amorphous InGaZnO4 (a-InGaZnO4), O atom (neighbours Ga at 1.87 Å (which has 4 O), In at 2.16 Å (5 O), In at 2.21 Å (5 O), In at 2.36 Å (5 O); 2.32 Å from the defect) at interstitial H (charge -1; as H on metal; nearest metals In at 2.1 Å, In at 2.1 Å, Zn at 2.7 Å, Ga at 2.7 Å and In at 2.7 Å) by HSE06 ΔSCF on r2SCAN geometries (remark: not checked against measurements; a learned potential made the glass; usually not the lowest form at this charge; without the cell's charged background, about 0.2 eV higher per unit of positive charge) → ΔBE(O 1s) relative to the O mean in the defect-free film -0.04 eV